{"formula": "Al8Hf3Nb", "sg": "Cm", "case": "Ga dopant on an Al site (Ga_Al) (site 2 of 4), 1 of 24 replaced", "xc": "r2SCAN", "mean density of states in a window of roughly ±0.4 eV centred on E_F [states/eV per atom]": 0.382}
{"formula": "CuGeU(11-20) surface", "sg": "P-6m2", "case": "10.2 Å slab", "xc": "PBEsol", "mean nearest-neighbour distance [Å]": 2.557, "separation of the film's two opposite outermost atomic planes [Å]": 8.441, "smallest interatomic separation [Å]": 2.314}
{"formula": "neptunium monotelluride", "sg": "Pm-3m", "xc": "LDA (VWN)", "mean density of states in a window of roughly ±0.4 eV centred on E_F [states/eV per atom]": 3.111, "spin polarization ratio near the Fermi energy [%]": 85.12, "maximum local spin moment [Bohr magnetons]": 3.999}
{"formula": "BrCoSe", "sg": "Pmmn", "case": "neutral Co on the Se site (Co_Se), 24 atoms/cell", "xc": "HSE06", "total spin moment per cell [Bohr magnetons]": 5, "maximum local spin moment [Bohr magnetons]": 2.142}
{"formula": "β-aluminum titanate", "sg": "Cmcm", "case": "Ru dopant on a Ti site (Ru_Ti), doped with 25% ruthenium", "xc": "LDA", "total spin moment per cell [Bohr magnetons]": 2, "maximum local spin moment [Bohr magnetons]": 1.317}
{"formula": "ScZrGa4", "sg": "F-43m", "case": "Ti substituting for Zr, 1 in 4", "xc": "LDA", "mean density of states in a window of roughly ±0.4 eV centred on E_F [states/eV per atom]": 0.440}
{"formula": "AuInScZn(110) surface", "sg": "F-43m", "case": "4.7 Å slab", "xc": "PBEsol", "vacuum work function [eV]": 4.2}
{"formula": "Cd4Hg3Te7", "sg": "C2", "case": "S dopant on a Te site (S_Te) (site 5 of 7), 1 of 14 replaced", "xc": "OFR2", "calculated occupied-unoccupied gap [eV]": 0.091}